Simulation summary

NbMnP (space group Pnma) / DFT (PBE) / modulus of elasticity in shear: 112.5 GPa / elastic modulus: 287 GPa
Hf3ZrO8 (space group P1) / r2SCAN meta-GGA / modulus of elasticity in shear: 115 GPa / elastic modulus: 294 GPa
TlCr3O8 (space group C2/m) / r2SCAN+rVV10 / modulus of elasticity in shear: 23 GPa / elastic modulus: 57 GPa
RhPtCu2Zn4 (space group I4/mmm) / r2SCAN meta-GGA / modulus of elasticity in shear: 48.7 GPa / elastic modulus: 133 GPa
KEuCl3 (space group R-3) / r2SCAN+rVV10 / modulus of elasticity in shear: 6 GPa / elastic modulus: 16 GPa
ReCoP (space group Pnma), no spin / r2SCAN meta-GGA / modulus of elasticity in shear: 109 GPa / elastic modulus: 292 GPa
La2NiCuZn2 (space group Pmc21) / DFT (PBE) / modulus of elasticity in shear: 17 GPa / elastic modulus: 48 GPa
GdMgAu2 (space group P4/mmm) / DFT (PBE) / modulus of elasticity in shear: 21 GPa / elastic modulus: 58 GPa
GdCo2Si2 (space group I4/mmm) / r2SCAN meta-GGA / modulus of elasticity in shear: 105.1 GPa / elastic modulus: 256 GPa
ZrRu3C (space group Pm-3m) / r2SCAN meta-GGA / modulus of elasticity in shear: 167 GPa / elastic modulus: 417 GPa
Hf4B2O (space group R-3m) / r2SCAN meta-GGA / modulus of elasticity in shear: 107 GPa / elastic modulus: 269 GPa
Li2PdF6 (space group C2/m) / r2SCAN+rVV10 / modulus of elasticity in shear: 20.5 GPa / elastic modulus: 50.8 GPa
EuMn2Si2 (space group I4/mmm) / r2SCAN meta-GGA / modulus of elasticity in shear: 62.8 GPa / elastic modulus: 146 GPa
CoMn2O5(OH) (space group Pmn21) / r2SCAN+rVV10 / modulus of elasticity in shear: 146 GPa / elastic modulus: 358 GPa
PrFe2Si2 (space group I4/mmm) / r2SCAN meta-GGA / modulus of elasticity in shear: 69 GPa / elastic modulus: 172 GPa
EuIr6B4 (space group P6/mmm) / r2SCAN meta-GGA / modulus of elasticity in shear: 123 GPa / elastic modulus: 315 GPa
Zr3O4S2 (space group I4/mmm) / DFT (PBE) / modulus of elasticity in shear: 95.8 GPa / elastic modulus: 245 GPa
α-dipotassium ditelluride / r2SCAN+rVV10 / modulus of elasticity in shear: 8 GPa / elastic modulus: 20 GPa
MnCo (space group Pm-3m) / r2SCAN meta-GGA / modulus of elasticity in shear: 119 GPa / elastic modulus: 300 GPa
infinite-layer SrFeO2 (space group P4/mmm) / DFT (PBE) / modulus of elasticity in shear: 67.8 GPa / elastic modulus: 167 GPa
Zr3B4S (space group P-6m2) / DFT (PBE) / modulus of elasticity in shear: 175.3 GPa / elastic modulus: 409 GPa
Yb2Al4O (space group P-6m2) / r2SCAN meta-GGA / modulus of elasticity in shear: 52.7 GPa / elastic modulus: 125 GPa
AuVS2 (space group P63/mmc), no spin / r2SCAN meta-GGA / modulus of elasticity in shear: 56 GPa / elastic modulus: 145 GPa
FeTiSbO6 (space group R3) / r2SCAN+U / modulus of elasticity in shear: 89.7 GPa / elastic modulus: 226 GPa